| formula | symmetry | functional | enthalpy of mixing ΔH_mix from the I-42m end members In4GeSb2Se and In4GeSb2S [meV atom⁻¹] |
|---|---|---|---|
| In8Ge2Sb4SeS | Amm2, no. 38 | DFT (PBEsol) | 0.802 |